Simulation summary

Calculations on tetragonal ordered In0.75Ga0.25Te (I422) (under biaxial strain of +3% in the (001) plane) with DFT (PBEsol) (remark: doubtful: the gap is so narrow that the bands may be inverted) yield a hole mass (harmonic mean over directions) of 0.396 m_e.
With DFT (PBEsol), we obtain for KInP2S7 (C2) (+3% biaxial strain in the (010) plane, other dimensions held) (remark: doubtful) a hole mass (harmonic mean over directions) of 1.267 m_e.
Calculations on W3MoO12 (Amm2) (-3% uniaxial strain along [100], other dimensions held) with DFT (PBEsol) (remark: doubtful) yield a hole mass (harmonic mean over directions) of 1.577 m_e and an energy relative to the unstrained cell of 14.05 meV/atom.
With DFT (PBEsol), we obtain for monoclinic Y3Ga4N7 (C2/m) a hole mass (harmonic mean over directions) of 0.566 m_e.
Calculations on tetragonal BSnN2Cl (I-4m2) with DFT (r2SCAN) (remark: doubtful) yield a hole mass (harmonic mean over directions) of 1.539 m_e.
With PBE+D3(BJ), we obtain for rhombohedral SbScSe2Te (R3m) a hole mass (harmonic mean over directions) of 0.546 m_e.
With PBE+D3(BJ), we obtain for trigonal ordered AgCl0.25I0.75 (P3m1) ([11-20] axis strained uniaxially by +2%) a hole mass (harmonic mean over directions) of 0.652 m_e, an energy relative to the unstrained cell of 0.483 meV/atom and a uniaxial stress, positive in tension of 0.288 GPa.
With DFT-LDA, we obtain for monoclinic ordered MgSn0.5Ge0.5O2 (Cm) (under uniaxial strain of -3% in the [100] direction, other dimensions fixed) a hole mass (harmonic mean over directions) of 0.624 m_e.
Calculations on 10H-SiC (P3m1) (+3.6% uniaxial strain along [1-100]) with DFT (r2SCAN) yield a hole mass (harmonic mean over directions) of 0.658 m_e and a uniaxial stress, positive in tension of 17.07 GPa. As measured, unstrained SiC (6H, P63mc) has a hole mass of 1 m_e (single overall value).
With DFT (r2SCAN), we obtain for monoclinic ordered Sc0.5Al0.5N (Cm) ([001] axis strained uniaxially by +3%) (remark: doubtful) a hole mass (harmonic mean over directions) of 2.651 m_e.
With DFT (PBE), we obtain for tetragonal TaNb2PO10 (P-4) (remark: doubtful) a hole mass (harmonic mean over directions) of 2.068 m_e.
Calculations on orthorhombic ordered GeS0.5Se0.5 (Pmn21) with DFT (PBE) yield a hole mass (harmonic mean over directions) of 0.374 m_e.
Calculations on GeBi3SbS7 (P3m1) with DFT (PBE) yield a hole mass (harmonic mean over directions) of 0.416 m_e.
With r2SCAN+rVV10, we obtain for monoclinic HfGeSiO6 (P2) (remark: doubtful) a hole mass (harmonic mean over directions) of 2.565 m_e.
Calculations on Na2HCl (P4/mbm) with DFT (r2SCAN) yield a hole mass (harmonic mean over directions) of 1.125 m_e.
Calculations on Sr2SO5 (C2/m) with DFT (r2SCAN) (remark: doubtful) yield a hole mass (harmonic mean over directions) of 2.234 m_e.
With DFT (PBEsol), we obtain for Ge3Si3N8 (Pm) (+1% uniaxial strain along [001], other dimensions held) a hole mass (harmonic mean over directions) of 1.226 m_e, an energy relative to the unstrained cell of 0.953 meV/atom and a uniaxial stress, positive in tension of 3.347 GPa.
Calculations on monoclinic ordered GaP0.5As0.5 (Cm) with GLLB-SC yield a hole mass (harmonic mean over directions) of 0.224 m_e.
Calculations on GaP with DFT (r2SCAN) yield a hole mass (harmonic mean over directions) of 0.227 m_e and a melting point of 1752 K. In the lab, GaP (F-43m) shows a hole mass of 0.6 m_e (single value) and a melting point of 1467 °C (zincblende, under 35 atm vapour pressure).
Calculations on orthorhombic ordered Ga0.5Al0.5P (Pmc21) with DFT (PBE) yield a hole mass (harmonic mean over directions) of 0.341 m_e.
Calculations on hexagonal RbScO2 (P63/mmc) (-4.5% biaxial strain parallel to (0001), zero out-of-plane strain) with DFT (r2SCAN) yield a hole mass (harmonic mean over directions) of 1.267 m_e, an energy relative to the unstrained cell of 60.58 meV/atom and a mean in-plane stress, positive in tension of -16.29 GPa.
With DFT (PBE), we obtain for monoclinic ordered PbS0.5Te0.25Se0.25 (Pm) (remark: doubtful) a hole mass (harmonic mean over directions) of 0.354 m_e.
Calculations on rhombohedral AgLaO2 (R-3m) (in the KLaO2 lattice) with PBE+D3 yield a hole mass (harmonic mean over directions) of 1.010 m_e.
With WC, we obtain for cubic perovskite CaSnO3 (remark: doubtful) a hole mass (harmonic mean over directions) of 1.028 m_e.